Simulation summary

r2SCAN+rVV10 gives Al-doped orthorhombic Pbcn Hf0.75Zr0.25O2 with 6.25% of cation sites doped and charge-compensating O vacancies on 1.56% of O sites (stress-free, one quasi-random Hf23Zr7Al2O63 cell) (remark: not checked against measurements) a total energy difference with respect to the polar Pca2_1 polymorph of 59.6 meV per formula unit.

DFT-r2SCAN gives charge-compensated Ba-doped tetragonal Hf0.25Zr0.75O2 (P42/nmc) with Ba on 3.12% of cation sites and vacancies on 1.56% of O sites (stress-free, one quasi-random Zr24Hf7BaO63 cell) (remark: the same calculation in r2SCAN+rVV10 missed its lab check) a total energy difference with respect to the polar Pca2_1 polymorph of 32.2 meV per formula unit.

DFT-PBEsol predicts that charge-compensated Pr-doped tetragonal HfO2 (P42/nmc) with Pr on 12.5% of cation sites and vacancies on 3.12% of O sites (stress-free, one quasi-random Hf28Pr4O62 cell) (remark: the same calculation in r2SCAN+rVV10 missed its lab check; the polar phase is strongly distorted; the tetragonal cell is distorted, and is tetragonal only on average) has a total energy difference with respect to the polar Pca2_1 polymorph of -11.1 meV per formula unit.

DFT-PBEsol predicts that praseodymium-doped HfO2, antipolar orthorhombic phase (Pbca), 6.25% of cation sites doped, 1.56% of oxygen sites vacant as compensation (stress-free, one quasi-random Hf30Pr2O63 cell) (remark: not checked against measurements) has a total energy difference with respect to the polar Pca2_1 polymorph of -9.5 meV per formula unit.

DFT (LDA) gives t-phase Hf0.5Zr0.5O2 (space group P42/nmc) with 3.12 cation% Ge and 3.12 cation% Ti (stress-free, one quasi-random Hf15Zr15GeTiO64 cell) (remark: the same calculation in r2SCAN+rVV10 missed its lab check) a total energy difference with respect to the polar Pca2_1 polymorph of 11.0 meV per formula unit.

DFT (LDA) predicts that Sr/Ta co-substituted ZrO2 (monoclinic, P21/c) with cation fractions of 3.12% and 6.25%, respectively (stress-free, one quasi-random Zr29Ta2SrO64 cell) (remark: not checked against measurements) has a total energy difference with respect to the polar Pca2_1 polymorph of -34.4 meV per formula unit.

DFT-r2SCAN predicts that Ti-doped monoclinic Hf0.25Zr0.75O2 (P21/c) with 3.12% of cation sites substituted (stress-free, one quasi-random Zr24Hf7TiO64 cell) (remark: not checked against measurements) has a total energy difference with respect to the polar Pca2_1 polymorph of -53.4 meV per formula unit.

HSE06 on r2SCAN+rVV10 geometries gives P42/nmc tetragonal Hf0.25Zr0.75O2 containing 3.12% silicon on the metal sites (stress-free, one quasi-random Zr24Hf7SiO64 cell) (remark: the same calculation in r2SCAN+rVV10 missed its lab check) a total energy difference with respect to the polar Pca2_1 polymorph of -4.2 meV per formula unit.

HSE06 on r2SCAN+rVV10 geometries predicts that tetragonal (P42/nmc) HfO2 with La on 6.25% of the cation sites and compensating vacancies on 1.56% of the O sites, with the dopants filling adjacent cation planes in turn, normal to the polar phase's b axis (stress-free, Hf30La2O63 cell) (remark: the same calculation in r2SCAN+rVV10 missed its lab check; the tetragonal cell is distorted, and is tetragonal only on average) has a total energy difference with respect to the polar Pca2_1 polymorph of 27.0 meV per formula unit.

HSE06 on r2SCAN+rVV10 geometries predicts that P42/nmc tetragonal ZrO2:(Sc,Cl), Sc on 6.25% of cation sites, Cl on 3.12% of anion sites (stress-free, one quasi-random Zr30Sc2O62Cl2 cell) (remark: the same calculation in r2SCAN+rVV10 missed its lab check; the tetragonal cell is distorted, and is tetragonal only on average) has a total energy difference with respect to the polar Pca2_1 polymorph of 29.7 meV per formula unit.

DFT-PBEsol gives Sc/P co-substituted Hf0.5Zr0.5O2 (monoclinic, P21/c) with cation fractions of 6.25% and 6.25%, respectively (stress-free, one quasi-random Hf14Zr14Sc2P2O64 cell) (remark: not checked against measurements) a total energy difference with respect to the polar Pca2_1 polymorph of -58.4 meV per formula unit.

DFT-PBEsol predicts that gallium-doped Hf0.75Zr0.25O2, antipolar orthorhombic phase (Pbca), 12.5% of cation sites doped, 3.12% of oxygen sites vacant as compensation (stress-free, one quasi-random Hf21Zr7Ga4O62 cell) (remark: not checked against measurements) has a total energy difference with respect to the polar Pca2_1 polymorph of 16.1 meV per formula unit.